Calculated properties

GaN, S–vacancy complex (S_N–V_N), charge +1, spin 1/2, about C1 symmetry, nucleus: Ga with 3 N at 1.93 to 1.95 Å, with the most spin
functional: HSE06
remark: the isotropic part lacks core polarization
A_iso(⁶⁹Ga): 638 MHz
dipolar hyperfine coupling T(⁶⁹Ga) (A∥ = A_iso + 2T): 35.3 MHz

beta-Ga2O3 (C2/m), Ge–N complex (Ge_Ga–N_O), charge +1, spin 1/2, on the Ga site with 4 O at a mean 1.84 Å and the O site with 3 Ga at a mean 1.87 Å, about C1 symmetry, nucleus: Ga with 5 O at 1.94 to 2.09 Å and 1 N at 2.01 Å, 2.01 Å from the atom with the most spin
functional: DD-PBE0 on HSE06 geometries
remark: the isotropic part lacks core polarization
A_iso(⁶⁹Ga): -80.8 MHz
dipolar hyperfine coupling T(⁶⁹Ga) (A∥ = A_iso + 2T): -1.38 MHz